First-principles data

Co1 Ge3 Ti4 (I4/mcm, #140) | DFT-LDA (remark: doubtful: it includes the strain energy of another functional's geometry) | enthalpy of formation: -0.63 eV atom⁻¹